Computed values

HSE06 predicts that Ta₆ON₅ (space group #139) (remark: doubtful: it includes the strain energy of another functional's geometry) has an enthalpy of formation of -1.0 eV per atom.
PET-MAD-S 1.6 (machine-learned potential) predicts that Zn₃Hg₂STe₄ (space group #160) has an enthalpy of formation of -0.4 eV per atom.